Crystal & Symmetry & Case & Method & Remark & Result \\
\hline
CuGe2Mg4Pd & No. 187 & -1% uniaxial strain parallel to [1-100] & DFT-PBEsol & - & near-Fermi-level density of states (DOS, window half-width ≈ 0.2 eV) 0.357 states/eV per atom; strain energy 0.291 meV/atom; uniaxial stress (+ tensile, − compressive) -0.629 GPa \\
Se2Sn & No. 166 & in the unit cell of ZrSe2 & rev-vdW-DF2 & - & bulk modulus B 33 GPa \\
Al4Cr3Ru & No. 123 & - & DFT-PBEsol & - & near-Fermi-level density of states (DOS, window half-width ≈ 0.2 eV) 0.621 states/eV per atom; spin polarization P close to the Fermi level -17.18 %; largest atomic spin magnetic moment 2.507 Bohr magnetons \\
Au5Hf & No. 65 & in the unit cell of HfRh5 & DFT-HSE06 & - & near-Fermi-level density of states (DOS, window half-width ≈ 0.2 eV) 0.348 states/eV per atom \\
CdPb3S2Se2 & No. 160 & (11-20) biaxial strain, ε = -2.25% & DFT-HSE06 & - & calculated band gap E_g 0.95 eV \\
Ag2F6Pt & No. 164 & - & DFT-PBEsol & doubtful: the cell is unstable against strain in DFT & stiffness matrix element C11 93.61 GPa; stiffness matrix element C12 56.59 GPa; stiffness matrix element C13 48.06 GPa; stiffness matrix element C33 67.73 GPa; stiffness matrix element C44 -7.13 GPa \\
Cl3FMgTl2 & No. 71 & - & HISS & - & calculated smallest direct gap 3.857 eV \\
Sc6In2ON & P4/mmm & - & SevenNet-0 (machine-learned potential) & without LO-TO splitting & highest phonon wavenumber at q = 0 (without LO–TO splitting) 455 1/cm \\
CaMgS2 & Pmmn & - & DFT-PBEsol & without LO-TO splitting & highest phonon wavenumber at q = 0 (without LO–TO splitting) 428 1/cm \\
Pb4SnSe2Te3 & R-3m & +0.75% biaxial strain in the (0001) plane & DFT-PBEsol & - & strain energy 0.688 meV/atom; half-trace of the in-plane stress tensor (compression negative) 0.489 GPa \\
CdMg2O4Zn & No. 156 & - & DFT-PBEsol & - & electron band mass 0.24 m_0 \\
Al4As3InN2 & No. 160 & - & vdW-DF3-opt2 & - & near-Fermi-level density of states (DOS, window half-width ≈ 0.2 eV) 0.089 states/eV per atom \\